Q: What does r2SCAN meta-GGA give for the (110) face of tetragonal MoB (6.5 Å thick film) (remark: doubtful: it includes the strain energy of another functional's geometry)?
A: The surface energy per unit area is 2.7 J/m².

Q: What does r2SCAN meta-GGA give for RuCo (R-3m) (remark: not the ground state)?
A: The net magnetic moment μ is 1.1 Bohr magnetons per atom.

Q: What does revPBE give for the (100) surface of PdAg3 (I4/mmm) (8.2 Å film)?
A: The average DOS within approximately ±0.2 eV of the Fermi level is 0.283 states/eV per atom.

Q: What does WC give for the cobalt nickel boride CoNi3B2 (Fmm2)?
A: The net magnetic moment μ is 0.1 Bohr magnetons per atom.

Q: What does AM05 give for the lithium calcium phosphide LiCaP (P31m)?
A: The calculated largest gap near E_F is 1.322 eV and the calculated E_LUMO − E_HOMO is 1.322 eV.

Task: estimate the PET-MAD-S 1.6 (machine-learned potential) result for MgZnSSe (Cm).
Answer: V/N 23 Å3/atom

Task: estimate the DFT (PBEsol) result for the copper gallium aluminum oxide Cu2GaAlO4 (Pnnm) (remark: doubtful).
Answer: harmonic mean of the directional hole effective masses 3.993 m₀

Q: What does DFT (PBEsol) give for a neutral vacant O site (Va_O) in rutile-type RuO2 (24 atoms/cell)?
A: The average DOS within approximately ±0.4 eV of the Fermi level is 0.698 states/eV per atom.